Computed values

Fe5Pt2Ni5 (space group C2/m) by MACE-MPA-0 (machine-learned potential) → K_0 198 GPa